Simulation summary

Q: What does CHGNet 0.3.0 (machine-learned potential) give for MoTiBa2O6 (Fm-3m, #225)?
A: The shear modulus (VRH average) is 32.49 GPa, the modulus of elasticity (Hill average) is 90.38 GPa, the ν (Hill average) is 0.391, the longitudinal sound speed in the polycrystalline material is 5.387 km s⁻¹, the polycrystalline shear wave velocity is 2.282 km s⁻¹ and the Debye temperature from elastic wave velocities is 321.1 K.

Task: estimate the DFT-PBE result for RhVHf2 (P4/mmm, #123).
Answer: density of electronic states g(E) within roughly 0.2 eV on either side of the Fermi level 1.038 states/eV per atom and ⟨vF⟩ 3.232 10⁵ m/s